DFT results

| Crystal | Space group | System | Functional | Remark | Result |
|---|---|---|---|---|---|
| monoclinic C3VW2 | Cm | - | DFT-r2SCAN | - | ΔHf -0.21 eV atom⁻¹ |
| cubic Cd4OS3 | P-43m | - | DFT-PBEsol | - | vL (polycrystal) 4.186 km s⁻¹; transverse elastic wave velocity in the polycrystal 1.758 km s⁻¹; elastic Debye temperature θD 209.9 K |
| Ba2Ag6SnPb | Amm2 | - | DFT-HSE06 | - | volume 27.0 Å³/atom |
| tetragonal CoPt8 | I4/mmm | biaxial ε∥ = +0.75%, (001) plane | SevenNet-0 (machine-learned potential) | without LO-TO splitting | top zone-centre optical mode 142 1/cm |
| tetragonal CdK2S4Sn | I-42m | - | DFT-PBEsol | - | bulk modulus K 26 GPa |
| rhombohedral BaC4Mg3N8 | R-3m | - | GW (G0W0 from r2SCAN) | - | theoretical VBM–CBM gap 4.97 eV |
| cubic AlF6Sr | Fm-3m | biaxial ε∥ = +2.4%, (001) plane | PBEsol+D3(BJ) | - | volume 19.2 Å³/atom |
| cubic F6In2MnZn | Fm-3m | biaxial ε∥ = -1%, (110) plane | MACE-MPA-0 (machine-learned potential) | - | frequency of the lowest Γ-point optical mode (negative values denote imaginary frequencies) 14.28 1/cm |